First-principles data

r2SCAN+SOC gives a neutral Al vacancy (site 3 of 3) in La2Pt3Al4Sn (P-4m2) (30-atom cell) a near-Fermi-level density of states (DOS, window half-width ≈ 0.4 eV) of 0.578 states/eV per atom.
DFT (LDA) gives W2Rh9Zn (P4/mmm) a near-Fermi-level density of states (DOS, window half-width ≈ 0.4 eV) of 0.785 states/eV per atom.
LAK predicts that the neutral V_Yb defect in cubic Laves phase YbFe2 (supercell size: 24 atoms) (remark: 4f moments left out) has a spin polarization near EF of -70.35 %, a total spin moment per cell of 38.8 Bohr magnetons and a maximum atom-resolved spin moment of 2.799 Bohr magnetons.
DFT (r2SCAN) gives the Al_Pb defect (site 1 of 2) in SrCaPb2Te4 (P2/m) (1/8 substitution) a substitution energy E_sub of 1.58 eV.
PET-OMat-S (machine-learned potential) gives La2Sc2BiSb (I4mm) a C44 of 21.02 GPa, a Hill-averaged Poisson ratio of 0.309, a longitudinal sound speed in the polycrystalline material of 3.758 km s⁻¹, an aggregate shear-wave velocity VS of 1.978 km s⁻¹ and a θD from elastic constants of 212.9 K.
DFT (r2SCAN) predicts that UCuSb2 (P4/nmm) has a near-Fermi-level density of states (DOS, window half-width ≈ 0.4 eV) of 0.814 states/eV per atom, a spin polarization near EF of 75.82 % and a maximum atom-resolved spin moment of 2.460 Bohr magnetons.
r2SCAN+D3(BJ) predicts that an atomically thin sheet of Bi2Sb2Se3Te3 (P2/m) (1 ML) has a cleavage energy of 0.33 J m-2.
PET-OMAD-S (machine-learned potential) gives the (001) surface of Pd3AsSe (C2/m) (12.8 Å film) a surface formation energy of 0.47 J m-2.
DFT (LDA) gives the neutral Au_V defect in VAu3 (I4/mmm) (supercell size: 32 atoms) a near-Fermi-level density of states (DOS, window half-width ≈ 0.4 eV) of 0.818 states/eV per atom, a spin polarization near EF of 12.13 %, a total spin moment per cell of 3.041 Bohr magnetons and a maximum atom-resolved spin moment of 2.051 Bohr magnetons.
DFT-PBEsol predicts that the (100) surface of V2Ni3 (Cmcm) (6.3 Å film) has a work function of 4.95 eV.
GAM gives the neutral V_Si defect in ordered MoSi0.5Ge1.5 (Cm) (supercell size: 36 atoms) a near-Fermi-level density of states (DOS, window half-width ≈ 0.4 eV) of 0.381 states/eV per atom.
DFT-PBEsol gives Co5RuNi6Cu3 (P31m) a crystallographic density Dx of 9.665 g/cm^3, a mean nearest-neighbor separation of 2.451 angstrom, a length of lattice vector a of 4.298 angstrom, a length of lattice vector c of 10.08 angstrom, an average distance between Co and its 12 nearest neighbours of 2.465 angstrom and an average distance between Ru and its 12 nearest neighbours of 2.479 angstrom.
DFT-PBEsol gives the (0 1 0) surface plane of MgCdHgS3 (Imm2) (6.2 Å slab) a computed minimum vertical band gap of 1.573 eV.
HSE06+D3(BJ) predicts that Te substituting for S (site 2 of 2) in SiS2 (P21/c) (1 in 24) has a computed maximum gap around the Fermi energy of 3.272 eV and a computed E_LUMO − E_HOMO of 3.272 eV.
DFT (r2SCAN) gives the (0 0 1) surface plane of Ca2MgO3 (Immm) (9.8 Å slab) a valence band maximum below the vacuum level of 3.45 eV.
DFT-PBEsol predicts that the Ru_Ge defect in Sr2GeO4 (P2_1/c) (1/4 substitution) has a length of lattice vector a of 5.779 angstrom, a lattice constant b of 7.138 angstrom, a length of lattice vector c of 11.31 angstrom, an average bond length at the dopant site (4 nearest neighbors) of 1.893 angstrom and a relative change in mean atomic volume of -0.137 %.